DFT results

amorphous InGaZnO4 of low density (5.53 g/cm³), In atom (bonded to 4 O and 1 H; to 5 O without the defect; 2.18 Å from the defect) at an O vacancy holding one H (charge +1; as H on metal; the missing O was bonded to 1 In and 2 Ga; nearest metals Ga at 1.8 Å, Ga at 1.8 Å, In at 2.2 Å, Zn at 3.4 Å and In at 3.4 Å) / LAK on r2SCAN geometries (remark: such values missed their lab check, which had only other elements; a learned potential made the glass) / ¹¹⁵In quadrupolar coupling constant C_Q: 375 MHz